{"formula": "a-InGaZnO4 (cooling rate 3 K/ps)", "case": "O atom (bonded to 2 In, 1 Ga and 1 Zn at 1.90 to 2.27 Å) (the higher in coupling of 2 such), defect-free, quenched sample 8", "xc": "HSE06 on r2SCAN geometries", "remark": "such values missed their lab check; a learned potential made the glass", "¹⁷O quadrupolar coupling constant C_Q [MHz]": -1.52}